First-principles data

VMo<sub>2</sub>S<sub>4</sub>Se<sub>2</sub> in P3m1 by rev-vdW-DF2 => E<sub>form</sub> -0.91 eV per atom
CdPb<sub>6</sub>S<sub>7</sub> in I4/mmm by r2SCAN meta-GGA => theoretical direct band gap 1.010 eV
InB<sub>3</sub>N<sub>4</sub> in Imm2, at the lattice parameters of GaB<sub>3</sub>N<sub>4</sub> by DFT-LDA => DOS within ~0.2 eV of E<sub>F</sub> 0.043 states/eV per atom
Cs2PoI6 in Fm-3m, +3% biaxial strain in the (110) plane by r2SCAN meta-GGA => theoretical direct band gap 2.054 eV
Li2MnSiSe4 in I-42m by HSE06 hybrid DFT => maximum atom-resolved spin moment 4.510 μB
Ti3TaCd2C2 in P3m1, on the lattice of Ti3TaIn2C2 by r2SCAN meta-GGA => mean NN distance 2.348 Å, ⟨d<sub>NN</sub>⟩ (Cd site, 12-fold coordination) 3.078 Å
Tl2GeTe in I-42d by PET-OMat-S (machine-learned potential) => K<sub>0</sub> 28 GPa
Zn<sub>2</sub>Cd<sub>5</sub>Se<sub>3</sub>Te<sub>4</sub> in R3m by Stillinger-Weber (force field) => average volume per atom 29.6 A^3/atom